When C5H5Cl3Ti [P2_1/m, #11] (at 0.5 GPa) is calculated with LDA, the calculated smallest direct gap is 2.458 eV.